DFT results

| crystal | symmetry | system | theory | electron effective mass [m0] |
|---|---|---|---|---|
| BaHI | P4/nmm | +1.12% shear strain between [100] and [001] | LDA (VWN) | 0.45 |